Compound & Symmetry & Functional & Remark & Result \\
\hline
LiTlMoCl$_{6}$ & C2 & r²SCAN+U+rVV10 & - & electron mass (at 8° from [101]) 0.86 m_e; electron mass (at 10° from [10−1]) 5.3 m_e; electron mass (along b) 15 m_e \\
La$_{2}$Rh$_{3}$CuSi$_{4}$ & P$\bar{4}$m2 & r2SCAN & - & quadrupole coupling size (Cu) 9.76 MHz; highest NQR line (Cu) 4.88 MHz \\
Sc$_{3}$CuZn & Cmcm & r2SCAN & - & electrons outside the atoms per formula unit 0.21 \\
Nb$_{3}$Ir$_{2}$Pt & P4/mmm & r2SCAN & - & mean interband ε2 from 800 to 2500 nm 25 \\
RhIrAl$_{4}$ & C2/m & r2SCAN & - & colour CIELAB (L*) 72; colour CIELAB (a*) 0.00; colour CIELAB (b*) -1; colour CIELAB (C*) 1 \\
CaMgGa$_{2}$Al$_{2}$ & P$\bar{3}$m1 & r2SCAN & - & resistivity times mean free path along worst axis 14.8 ×10⁻¹⁶ Ω m² \\
Sr$_{2}$Ag$_{3}$Sn & Cm & r2SCAN & - & states at the Fermi level per eV per atom of its element (Sr 4d) 0.48; states at the Fermi level per eV per atom of its element (Ag 4d) 0.042; states at the Fermi level per eV per atom of its element (Sn 5s) 0.043; states at the Fermi level per eV per atom of its element (Sn 5p) 0.79 \\
Ta$_{2}$MoTe$_{6}$ & Cm & r²SCAN+rVV10 & - & mean Bader basin volume (Ta) 15.8 Å³; mean Bader basin volume (Mo) 16.8 Å³; mean Bader basin volume (Te) 31.9 Å³ \\
Zn$_{2}$GaAl$_{2}$ & C2/m & r2SCAN & elastically unstable & elastic constant (C11) 120 GPa; elastic constant (C12) 66.0 GPa; elastic constant (C13) 61.7 GPa; elastic constant (C22) 103 GPa; elastic constant (C23) 51.7 GPa; elastic constant (C33) 102 GPa \\
Ba$_{2}$WO$_{3}$F$_{4}$ & Cc & r2SCAN & - & field gradient Vzz (W) 11.8 ×10²¹ V/m²; field gradient's asymmetry (W) 0.24 \\
NiIr$_{2}$Te$_{4}$ & Fd$\bar{3}$m & r2SCAN & - & volume 23.0 Å³/atom \\
CaY3Mn4O12 & Pm & r²SCAN+U & - & nearest neighbours (Mn–O) 1.91 Å; nearest neighbours (Y–O) 2.25 Å; nearest neighbours (Ca–O) 2.30 Å \\